Simulation summary

At the r2SCAN+rVV10 level, monoclinic C6H14Cl4CoP2 [P2_1/c] shows a ΔHf of -0.38 eV per atom.